Computed values

According to r2SCANh, of the electrons alone, at long wavelengths, RaZr6O13 [P-1, No. 2] has a birefringence of 0.062 and a refractive index of 2.021.
At the DFT (PBEsol) level, Zr2Zn [I4/mmm, No. 139] shows a formation energy of -0.18 eV per atom.
At the the bands' velocities (r2SCAN, with PBEsol's spin-orbit correction) level, HfIrAl5 [P4/mmm, No. 123] shows a plasma energy in r2SCAN, with any correction for spin-orbit coupling of 5.21 eV.
At the r2SCAN meta-GGA level, InSn4Te5 [R-3m, No. 166] shows a bulk modulus of 43 GPa.
According to r2SCAN meta-GGA, ThPtAg [Cmcm, No. 63] has a net magnetic moment of 0.00 μB per atom.
At the r2SCAN, from the optical spectrum level, hexagonal TaB2 shows a plasma energy of the free electrons of 9.33 eV.
According to r2SCAN+rVV10, Rb2PdF6 [P63mc, No. 186] has a calculated band gap of 2.86 eV.
At the r2SCAN+rVV10, Reuss's bound at 300 K level, rhombohedral Bi shows a Reuss bulk modulus at 300 K by r2SCAN with dispersion forces of 28.2 GPa. As measured, it has a bulk modulus of 31.5 GPa (I).